* Si vacancy near the interface of SiO2 on 4H-SiC(11-20), interface 2, 6.8 Å deep in SiC (4H polytype), site with C coordination number 4: HSE06 (remark: one site in one model; this method missed its lab check) transition level above valence band of amorphous SiO2 (-2/-3) 4.88 eV, transition level below conduction band of amorphous SiO2 (-2/-3) 2.59 eV